Computed values

compound; space group; system; functional; remark; result
o-HfO2; Pca21; strontium-on-hafnium substitution adjacent to the hydrogen interstitial, charge -1, C1 symmetry, local vibrational mode: the 2nd highest of 3, a bend or wag of H across its bond to O; r2SCAN meta-GGA; the structure may be metastable in r2SCAN; "KE(defect H)/KE(mode) 0.90; mode kinetic energy fraction on O at 0.97 Å from the defect's H 0.07"
TaN; Fm-3m; free-standing 0.65 nm diameter [111] nanowire, 24 atoms per repeat, as Ta12N12, 300 K, current along the wire; PBEsol + non-self-consistent spin-orbit coupling on rescaled r²SCAN geometries; "not checked against measurements; partly reconstructed from the ideal cut; functionals differ widely on its moments"; "ballistic conductance for a Fermi level shift of -0.2 eV 0.784 G₀; ballistic conductance for a Fermi level shift of -0.1 eV 0.548 G₀; ballistic conductance for a Fermi level shift of +0.1 eV 0.561 G₀; ballistic conductance for a Fermi level shift of +0.2 eV 0.962 G₀"